the gas-phase oxidative addition MoCl4 + GeH4 → MoH(GeH3)Cl4; transition-state theory with Eckart tunneling on ωB97M-V//ωB97X-D3(BJ) (remark: this method missed its lab check on rates; part of the path wasn't followed, so the barrier may be higher; needs a change of spin, so may be far slower; may be far slower at low pressure; a path in another spin may be far faster); log10 of the per-collision reaction probability for the singlet pathway at 100 °C in the high-pressure limit: -23.8; log10 of the per-collision reaction probability for the singlet pathway at 200 °C in the high-pressure limit: -19.6; log10 of the per-collision reaction probability for the singlet pathway at 300 °C in the high-pressure limit: -16.9; log10 of the per-collision reaction probability for the singlet pathway at 400 °C in the high-pressure limit: -14.9
gas-phase conversion of Ti(OH)3Cl to Ti(OH)4 via protonolysis by H2O with release of HCl; transition-state theory with Eckart tunneling on ωB97M-V//ωB97X-D3(BJ) (remark: this method missed its lab check on rates); log10(k∞/k_coll) at 100 °C: -7.8; log10(k∞/k_coll) at 200 °C: -7.2; log10(k∞/k_coll) at 300 °C: -6.7; log10(k∞/k_coll) at 400 °C: -6.4